Computed values

crystal & space group & method & computed E$_{g}$ [eV] \\
\hline
LiCeNS & P4/nmm & DD-r2SCANH with spin-orbit coupling & 2.29 \\
Sr2LaAlO5 & Ima2 & DD-r2SCANH with spin-orbit coupling & 6.76 \\